Simulation summary

| crystal | system | method | remark | result |
|---|---|---|---|---|
| gaseous MoCl5(OtBu) | - | PBE0-D3(BJ) | - | electric dipole moment 5.89 D; E(HOMO) -8.48 eV; calculated HOMO-LUMO energy gap 3.23 eV; zero-point vibrational energy 348.8 kJ/mol; standard entropy S° at 298 K 539 J/(mol K); calculated harmonic wavenumber of the strongest IR absorption band 1006 1/cm |
| gaseous Mo(MeCp)(NO) | name: (methylcyclopentadienyl)(nitrosyl)molybdenum | ωB97M-V without VV10//ωB97X-D3(BJ) | a ground state's spin is unsure | μ 4.23 D |
| an isolated pair of neutral Nb and Tc atoms | lowest electronic state found, positive if the Tc end is positive | scalar-relativistic r²SCAN | - | dipole moment μ at an interatomic distance of 1.3 Å -0.66 D; dipole moment μ at an interatomic distance of 1.4 Å -0.61 D; dipole moment μ at an interatomic distance of 1.5 Å -0.62 D; dipole moment μ at an interatomic distance of 1.6 Å -0.62 D; dipole moment μ at an interatomic distance of 1.8 Å -0.67 D; dipole moment μ at an interatomic distance of 2 Å -1.10 D |
| gaseous RuH(NH2)(CO)3 | - | ωB97X-D3(BJ) | - | dipole moment μ 1.17 D |
| gaseous MoO2(OSi(CH3)(OSiH3)2)Br | - | ωB97X-D3(BJ) | - | dipole moment μ 2.99 D |
| gaseous Ir(CO)4 | - | ωB97X-D3(BJ) | - | dipole moment μ 0.00 D |
| gaseous Si(OSiH3)3(NHSiCl2(CH2CH2CH3)) | - | ωB97X-D3(BJ) | - | dipole moment μ 1.46 D |
| isolated neutral Si–I diatomic system | sign convention: + for a positive I end, state: lowest found | scalar-relativistic r²SCAN | - | dipole moment μ at an interatomic distance of 0.6 Å 2.34 D; dipole moment μ at an interatomic distance of 0.7 Å 2.59 D; dipole moment μ at an interatomic distance of 0.8 Å 3.62 D; dipole moment μ at an interatomic distance of 0.9 Å 3.79 D; dipole moment μ at an interatomic distance of 1 Å 3.58 D; dipole moment μ at an interatomic distance of 1.1 Å 3.27 D |
| gaseous MoH(OSiH2OSiH3)Cp2 | - | ωB97X-D3(BJ) | - | dipole moment μ 4.93 D |
| gaseous SiH3(OPh) | - | PBE0-D3(BJ) | - | electric dipole moment 0.59 D; E(HOMO) -6.73 eV; calculated HOMO-LUMO energy gap 6.35 eV; zero-point vibrational energy 316.4 kJ/mol; standard entropy S° at 298 K 362 J/(mol K); calculated harmonic wavenumber of the strongest IR absorption band 960 1/cm |
| isolated neutral Be–Ne diatomic system | sign convention: + for a positive Ne end, state: lowest found | scalar-relativistic r²SCAN | - | dipole moment μ at an interatomic distance of 1.2 Å 3.95 D; dipole moment μ at an interatomic distance of 1.3 Å 3.84 D; dipole moment μ at an interatomic distance of 1.4 Å 3.67 D; dipole moment μ at an interatomic distance of 1.5 Å 3.44 D; dipole moment μ at an interatomic distance of 1.6 Å 3.16 D; dipole moment μ at an interatomic distance of 1.8 Å 2.51 D |
| isolated neutral Co–Se diatomic system | sign convention: + for a positive Se end, state: lowest found | scalar-relativistic r²SCAN | - | dipole moment μ at an interatomic distance of 2 Å -3.78 D |
| gaseous AlMeI2 | name: diiodo(methyl)aluminium | ωB97M-V without VV10//ωB97X-D3(BJ) | - | μ 1.65 D |
| gaseous ScOCl | name: chlorooxoscandium | ωB97M-V without VV10//ωB97X-D3(BJ) | - | μ 5.87 D |
| gaseous Bi(vinyl)2 | name: divinylbismuth | ωB97M-V without VV10//ωB97X-D3(BJ) | - | μ 0.10 D |
| an isolated pair of neutral Al and Ir atoms | lowest electronic state found, positive if the Ir end is positive | scalar-relativistic r²SCAN | - | dipole moment μ at an interatomic distance of 0.25 Å -0.95 D; dipole moment μ at an interatomic distance of 0.3 Å -2.67 D; dipole moment μ at an interatomic distance of 0.35 Å -2.59 D; dipole moment μ at an interatomic distance of 0.4 Å 0.87 D; dipole moment μ at an interatomic distance of 0.45 Å 1.75 D; dipole moment μ at an interatomic distance of 0.5 Å 1.78 D |
| gaseous NiMe2(cod) | cod: 1,5-cyclooctadiene | PBE0-D3(BJ) | - | electric dipole moment 4.00 D; E(HOMO) -5.97 eV; calculated HOMO-LUMO energy gap 5.00 eV; zero-point vibrational energy 671.8 kJ/mol; standard entropy S° at 298 K 446 J/(mol K); calculated harmonic wavenumber of the strongest IR absorption band 3007 1/cm |
| gaseous Al2(tBu)4(CH5N2)2 (CH5N2 has SMILES C[N-]N) | from the crystal with space group P21/c, 2 formula units per primitive cell, an ordered model of a disordered crystal | rev-vdW-DF2 | - | dipole moment μ 0.00 D; mean Al-N bond length 1.951 Å; mean Al-C bond length 2.022 Å |
| gaseous HfI3 | name: hafnium triiodide | ωB97M-V without VV10//ωB97X-D3(BJ) | - | μ 0.01 D |
| gaseous PH2Et | - | PBE0-D3(BJ) | - | electric dipole moment 1.33 D; E(HOMO) -7.12 eV; calculated HOMO-LUMO energy gap 6.87 eV; zero-point vibrational energy 218.7 kJ/mol; standard entropy S° at 298 K 289 J/(mol K); calculated harmonic wavenumber of the strongest IR absorption band 2385 1/cm |
| gaseous Fe(dmp)2 | dmp: 3-dimethylaminopropyl | PBE0-D3(BJ) | a ground state's spin is unsure | electric dipole moment 3.09 D; E(HOMO) -4.84 eV; calculated HOMO-LUMO energy gap 4.52 eV; zero-point vibrational energy 876.4 kJ/mol; standard entropy S° at 298 K 545 J/(mol K); calculated harmonic wavenumber of the strongest IR absorption band 2989 1/cm |
| gaseous MoOS | name: oxosulfidomolybdenum | ωB97M-V without VV10//ωB97X-D3(BJ) | - | μ 4.65 D |
| gaseous SnH3(iPr) | name: trihydrido(isopropyl)tin | ωB97M-V without VV10//ωB97X-D3(BJ) | - | μ 0.96 D |
| gaseous WOF4(PMe3) | - | PBE0-D3(BJ) | - | electric dipole moment 5.94 D; E(HOMO) -7.72 eV; calculated HOMO-LUMO energy gap 4.82 eV; zero-point vibrational energy 333.3 kJ/mol; standard entropy S° at 298 K 514 J/(mol K); calculated harmonic wavenumber of the strongest IR absorption band 659 1/cm |
| an isolated pair of neutral P and Br atoms | lowest electronic state found, positive if the Br end is positive | scalar-relativistic r²SCAN | - | dipole moment μ at an interatomic distance of 1.8 Å 1.31 D; dipole moment μ at an interatomic distance of 2 Å 0.54 D |
| gaseous Fe(tfac)3 | tfac: trifluoroacetylacetonato | PBE0-D3(BJ) | a ground state's spin is unsure | electric dipole moment 3.58 D; E(HOMO) -7.36 eV; calculated HOMO-LUMO energy gap 3.87 eV; zero-point vibrational energy 712.4 kJ/mol; standard entropy S° at 298 K 870 J/(mol K); calculated harmonic wavenumber of the strongest IR absorption band 1673 1/cm |
| gaseous GeH2(OMe)2 | name: dimethoxygermane | ωB97M-V without VV10//ωB97X-D3(BJ) | - | μ 0.01 D |
| an isolated pair of neutral Rb and Lu atoms | lowest electronic state found, positive if the Lu end is positive | scalar-relativistic r²SCAN | - | dipole moment μ at an interatomic distance of 1.4 Å -0.41 D; dipole moment μ at an interatomic distance of 1.5 Å -0.71 D; dipole moment μ at an interatomic distance of 1.6 Å -1.62 D; dipole moment μ at an interatomic distance of 1.8 Å -2.82 D; dipole moment μ at an interatomic distance of 2 Å -3.41 D; dipole moment μ at an interatomic distance of 2.2 Å -4.09 D |
| gaseous SiH2(NHtBu) | name: (tert-butylamido)dihydridosilicon | ωB97M-V without VV10//ωB97X-D3(BJ) | - | μ 1.81 D |
| gaseous TaS | name: tantalum monosulfide | ωB97M-V without VV10//ωB97X-D3(BJ) | a ground state's spin is unsure | μ 3.30 D |
| gaseous TiCl3(OMe) | - | PBE0-D3(BJ) | - | electric dipole moment 3.69 D; E(HOMO) -9.08 eV; calculated HOMO-LUMO energy gap 6.19 eV; zero-point vibrational energy 121.2 kJ/mol; standard entropy S° at 298 K 402 J/(mol K); calculated harmonic wavenumber of the strongest IR absorption band 1230 1/cm |
| gaseous Hf(CH2SiH2CH2SiH2(cyclo[CHCHCHCHCH]))(CH3O)3 | - | ωB97X-D3(BJ) | - | dipole moment μ 2.46 D |